Calculated properties

The reaction [C5H7O2]* + Ru(tmm)(CO)3 → [C5H7O2]Ru(tmm)(CO)2* + CO (Ru(tmm)(CO)3 = tricarbonyl(trimethylenemethane)ruthenium) at a full inhibitor layer of acetylacetone (enol) (bound by Hacac + OH* → C5H7O2* + H2O; 3.3 per nm²) on non-crystalline HfO₂ with 6.7 surface OH groups per square nanometer (lateral cell area 1.19 nm², under 10 Pa of gas) was studied in transition-state theory on optB88-vdW//r²SCAN+rVV10 (remark: not checked against measurements; one patch of a glass that a learned potential made; with estimated vibrations), where its log10 of the net rate per site in s⁻¹, ignoring competing reactions (150 °C) equals -18.8, its log10 of the net rate per site in s⁻¹, ignoring competing reactions (250 °C) equals -15.3 and its log10 of the net rate per site in s⁻¹, ignoring competing reactions (350 °C) equals -12.9.

Within transition-state theory on HSE06-D3(BJ)//r²SCAN+rVV10, the reaction O-H* + Mo(NtBu)2(NMe2)2 → O-Mo(NtBu)2(NMe2)* + HNMe2 (Mo(NtBu)2(NMe2)2 = bis(tert-butylimido)bis(dimethylamido)molybdenum) at a full inhibitor layer of trimethoxy(propyl)silane (bound by Si(nPr)(OMe)3 + H* → SiC5H13O2* + CH4O; 2.8 per nm²), less one molecule per cell, on non-crystalline SiO₂ with 4.1 surface OH groups per square nanometer (lateral cell area 1.45 nm², under 10 Pa of gas) (remark: not checked against measurements; one patch of a glass that a learned potential made; the slab has a lower form; with estimated vibrations) is found to have a log10 of the net rate per site in s⁻¹, ignoring competing reactions (150 °C) of -5.7, a log10 of the net rate per site in s⁻¹, ignoring competing reactions (250 °C) of -5.8 and a log10 of the net rate per site in s⁻¹, ignoring competing reactions (350 °C) of -5.8.

Within transition-state theory on rev-vdW-DF2//r²SCAN+rVV10, the reaction HfCl4 → HfCl3* + Cl* at a full inhibitor layer of acetylacetone (enol) (bound by Hacac → C5H7O2* + ½ H2; 2.7 per nm²), less one molecule per cell, on bare Cu(111) (1.48 nm² cell, gas at 10 Pa) (remark: not checked against measurements; its electronic state is in doubt; the product can fall back, so it assumes a further step that takes 1 s; with estimated vibrations) is found to have a log10 of the net rate per site in s⁻¹, ignoring competing reactions (150 °C) of -11.2, a log10 of the net rate per site in s⁻¹, ignoring competing reactions (250 °C) of -8.9 and a log10 of the net rate per site in s⁻¹, ignoring competing reactions (350 °C) of -7.4.

The reaction N-H* + Hf(NO3)4 → N-Hf(NO3)3* + HNO3 on β-Si₃N₄(0001) surface with OH and NH densities of 6.0 and 6.0 nm⁻², respectively (lateral cell area 1.50 nm², under 10 Pa of gas) was studied in transition-state theory on optB88-vdW//r²SCAN+rVV10 (remark: r2SCAN+rVV10 missed its lab check on sticking probabilities; includes a surface proton's move; other bonds change too; the slab has a lower form; with estimated vibrations), where its log10 of the net rate per site in s⁻¹, ignoring competing reactions (150 °C) equals -12.8, its log10 of the net rate per site in s⁻¹, ignoring competing reactions (250 °C) equals -8.1, its log10 of the net rate per site in s⁻¹, ignoring competing reactions (350 °C) equals -5.9 and its log10 of the net rate per site in s⁻¹, ignoring competing reactions (450 °C) equals -5.4.